According to DFT (PBEsol), the Σ17 (410)[001] symmetric tilt grain boundary in rock-salt MgO (remark: not checked against measurements) has a work of separation of 1.13 J/m².